Formula	System	Functional	Remark	σ$_{surf}$ along the 7.25 Å cell vector (tension-positive convention) [N/m]	Diagonal component of the surface stress tensor perpendicular to the 7.25 Å lattice vector (tension taken as positive) [N/m]	Magnitude of the surface stress f$_{xy}$ (x along the 7.25 Å cell edge) [N/m]
substrate-free HfO$_2$ film 7 cation layers thick, cut parallel to the (011) plane of the antipolar Pbca crystal	indexed on a 10.0 × 5.2 × 5.0 Å cell, bare	r2SCAN+rVV10	not checked against measurements	5.75	-0.90	0.01